At the PET-MAD-S 1.6+D3(BJ) (machine-learned potential) level, Cs3VO4 (caesium orthovanadate) (Imm2, orthorhombic) shows a VRH shear modulus G of 10.35 GPa, an E_VRH of 27.48 GPa, a Poisson's ratio (Hill) of 0.327, a longitudinal sound velocity v_l (polycrystalline) of 2.967 km s⁻¹, a polycrystalline transverse sound velocity of 1.504 km s⁻¹ and a Θ_D (elastic) of 175.7 K.
At the PET-MAD-S 1.6 (machine-learned potential) level, Ga3Se2S (Immm, orthorhombic) shows a VRH shear modulus G of 29.67 GPa, an E_VRH of 77.38 GPa, a Poisson's ratio (Hill) of 0.304, a longitudinal sound velocity v_l (polycrystalline) of 4.311 km s⁻¹, a polycrystalline transverse sound velocity of 2.288 km s⁻¹ and a Θ_D (elastic) of 282.9 K.